[r2SCAN] HfZnBi [I4/mmm]: atomic volume = 22.3 A^3/atom
[TASK] HfIrSi [P-62m]: density of states within about 0.2 eV of the Fermi energy = 0.364 states/eV per atom